{"formula": "palladium adatom on tungsten (110)", "xc": "r2SCAN+rVV10", "shortest distance to an W atom at the most stable adsorption site [angstrom]": 2.55, "elevation above the unadsorbed surface's outermost atom at the energetically lowest site [angstrom]": 1.96, "Bader charge q in the most favorable site [e]": -0.53, "adatom local spin magnetic moment, magnitude, by Hirshfeld analysis at the energetically most favourable site [μB]": 0.00}
{"formula": "single Co adatom on one layer of pseudomorphic W on Ru(0001)", "xc": "r2SCAN+rVV10", "remark": "functionals disagree on its spin; the added element's arrangement is assumed", "nearest-neighbor W distance at the saddle point of the minimum-barrier hop [angstrom]": 2.44, "zTS − z_top(clean) for the lowest-barrier hop [angstrom]": 1.92, "Bader charge at the transition state of the lowest-barrier hop [e]": -0.07, "adatom spin moment magnitude (Hirshfeld) at the lowest-barrier hopping saddle point [μB]": 2.16}
{"formula": "single Ni_ad on clean W2N(001) (β-Mo2N type, tetragonal)", "xc": "rev-vdW-DF2", "remark": "the adatom is metastable, as it's lower once it enters or rearranges the surface; the surface is metastable, as it has a lower form", "shortest distance to an W atom at the most stable adsorption site [angstrom]": 2.52, "elevation above the unadsorbed surface's outermost atom at the energetically lowest site [angstrom]": 1.12, "Bader charge q in the most favorable site [e]": -0.41, "adatom local spin magnetic moment, magnitude, by Hirshfeld analysis at the energetically most favourable site [μB]": 0.00}
{"formula": "lone Ru adatom on two epitaxial W monolayers strained to the in-plane lattice of the underlying Ta(110)", "xc": "r2SCAN+rVV10", "remark": "the added element's arrangement is assumed", "shortest distance to an W atom at the most stable adsorption site [angstrom]": 2.41, "elevation above the unadsorbed surface's outermost atom at the energetically lowest site [angstrom]": 1.72, "Bader charge q in the most favorable site [e]": -0.69, "adatom local spin magnetic moment, magnitude, by Hirshfeld analysis at the energetically most favourable site [μB]": 0.00}
{"formula": "lone Ru adatom on two epitaxial W monolayers strained to the in-plane lattice of the underlying Mo(110)", "xc": "r2SCAN+rVV10", "remark": "the added element's arrangement is assumed", "nearest-neighbor W distance at the saddle point of the minimum-barrier hop [angstrom]": 2.35, "zTS − z_top(clean) for the lowest-barrier hop [angstrom]": 1.86, "Bader charge at the transition state of the lowest-barrier hop [e]": -0.55, "adatom spin moment magnitude (Hirshfeld) at the lowest-barrier hopping saddle point [μB]": 0.00}